Computed values

| compound | symmetry | method | result |
|---|---|---|---|
| Fr4PuO5 | I4 | HSE | calculated band-gap energy 3.11 eV |
| AlMnNi6 | P4/mmm | r²SCAN | density of electronic states at εF 0.53 per eV per atom |